Computed values

According to r2SCAN, monoclinic MgZn4S2O3 [No. 8] has an average ε_∞ of 4.699 and a zero-frequency electronic refractive index (directional average) of 2.168.